Within r2SCAN meta-GGA, InGa2CrS6 in C2/c is found to have a theoretical logarithmic volume derivative of the minimum direct bandgap of -1.79 eV, a volume dependence of the magnetic moment, ∂ln m/∂ln V of 0.38 and a modulus of hydrostatic compression of 76.9 GPa.
Within r2SCAN meta-GGA, Na2LiGaAs2 in Cmce is found to have an average Bader volume of Na of 10.3 Å³, an average Bader volume of Li of 3.6 Å³, an average Bader volume of Ga of 17.0 Å³ and an average Bader volume of As of 41.1 Å³.